First-principles data

Within HSEsol, orthorhombic RhPt₂Zn (Cmmm, orthorhombic) (biaxially strained by -1.5% in the (001) plane) is found to have a lowest zone-centre optic mode frequency (negative when imaginary) of 78.48 1/cm.

tetragonal YScZnAg (P4mm, tetragonal) was studied in HISS+SOC, where its near-Fermi-level density of states (DOS, window half-width ≈ 0.2 eV) equals 0.495 states/eV per atom and its mean magnitude of the group velocity on the Fermi surface equals 4.769 10⁵ m/s.

rhombohedral Y₂In₂GaN₅ (R-3m, rhombohedral) (biaxially strained by -2.25% in the (10-10) plane) was studied in GW (G₀W₀@HSE06), where its calculated Eg (direct) equals 2.554 eV.

trigonal CsKZrF₆ (P312, trigonal) was studied in PET-MAD-S 1.6 (machine-learned potential), where its E_f equals -3.68 eV per atom.

Within vdW-DF-C09, tetragonal SrMg₂H₆ (P4/mmm, tetragonal) is found to have an E_f of -0.45 eV per atom.

chalcopyrite magnesium silicon arsenide (I-42d, tetragonal) (at 2 gigapascals) was studied in r2SCAN+D3(BJ)-ATM, where its mean atomic volume equals 22.5 Å³/atom.

Within r2SCAN, tetragonal TaPd₂Al (P4/mmm, tetragonal) (biaxially strained by +2% in the (001) plane) is found to have a lowest zone-centre optic mode frequency (negative when imaginary) of 116.0 1/cm.

tetragonal YScIn₂N₄ (P4/mmm, tetragonal) (biaxially strained by +1.2% in the (001) plane) was studied in revM11, where its calculated band gap equals 5.50 eV.

Within PET-OMAD-S (machine-learned potential), cubic AuInSn (F-43m, cubic) is found to have a speed of sound (longitudinal, polycrystalline) of 2.783 km s⁻¹, a transverse sound velocity vt of the polycrystalline aggregate of 0.850 km s⁻¹ and a θD^el of 100.0 K.

tetragonal ZrAu₂Zn (P4/mmm, tetragonal) was studied in MACE-MPA-0 (machine-learned potential), where its mean atomic volume equals 18.0 Å³/atom.

Ga2S2Te (Cc) was studied in LDA, where its average electron effective mass equals 0.23 mₑ.

monoclinic Al₂B₄As₅P (Cm, monoclinic) was studied in LDA (remark: doubtful: it includes the strain energy of another functional's geometry), where its E_f equals 0.00 eV per atom.

trigonal Cd₃Sn₃S₄Se₂ (P3m1, trigonal) was studied in LDA, where its mean atomic volume equals 21.9 Å³/atom.

Within r2SCAN, monoclinic strontium dialuminate (C2/c, monoclinic) (biaxially strained by +2% in the (001) plane) is found to have a strain energy of 6.796 meV atom⁻¹ and a mean in-plane normal stress in the tension-positive convention of 4.002 GPa.

SrCu2 (P6/mmm) was studied in PBEsol, where its θD^el equals 251.8 K.

tetragonal PbGeO₄ (P-42₁m, tetragonal) was studied in PBEsol, where its G_Hill equals 68.69 GPa, its E_VRH equals 181.2 GPa, its elastic stiffness coefficient c11 equals 184.7 GPa, its elastic stiffness coefficient c12 equals 136.1 GPa, its elastic stiffness coefficient c13 equals 139.7 GPa and its elastic stiffness coefficient c33 equals 375.5 GPa.

Within r2SCAN, monoclinic PbHg₃Se₂Te₂ (Cm, monoclinic) (remark: doubtful) is found to have a harmonic average of the effective mass of holes over crystal directions of 0.255 mₑ.

Within EAM (force field), Ti3W5 (Cmmm) is found to have an incompressibility of 231 GPa.

Within PET-OMAD-S (machine-learned potential), Ba2SrSi6 (R-3) is found to have a transverse sound velocity vt of the polycrystalline aggregate of 2.822 km s⁻¹ and a θD^el of 323.1 K.

monoclinic In₃Ga₂P₂Sb₃ (C2, monoclinic) (biaxially strained by -0.8% in the (010) plane) was studied in r2SCAN+D3(BJ), where its mean atomic volume equals 27.9 Å³/atom.

Within HISS, tetragonal Pt₃Si (I4/mcm, tetragonal) is found to have a calculated band gap of 0.00 eV.

Within TM, orthorhombic ordered BeSe₀.₅S₀.₅ (Cmmm, orthorhombic) is found to have an average electron effective mass of 0.45 mₑ.

Zn2SeTe (I-42d) was studied in LDA, where its harmonic average of the effective mass of holes over crystal directions equals 0.222 mₑ, its G_Hill equals 28.66 GPa, its E_VRH equals 74.59 GPa, its elastic stiffness coefficient c11 equals 86.93 GPa and its elastic stiffness coefficient c12 equals 50.20 GPa.

Within PBEsol, tetragonal In₂Al₂NSb₃ (P-4m2, tetragonal) is found to have a lowest zone-centre optic mode frequency (negative when imaginary) of 33.97 1/cm.